We ran r2SCAN+rVV10 on the reaction [C2H5O]* + MoCl5 → Cl* + [C2H5O]MoCl4 at a full inhibitor layer of ethanol (bound by EtOH + OH* → C2H5O* + H2O; 3.4 per nm²) on amorphous SiO₂ surface with an OH density of 4.1 nm⁻² (1.45 nm² of surface per supercell) (remark: one patch of a glass that a learned potential made; the slab has a lower form) and found that its reacting Mo–O bond distance at the saddle point is 1.91 Å, its reacting Cl–Si bond distance at the saddle point is 2.20 Å, its reacting Mo–Cl bond distance at the saddle point is 2.57 Å and its reacting O–Si bond distance at the saddle point is 2.40 Å.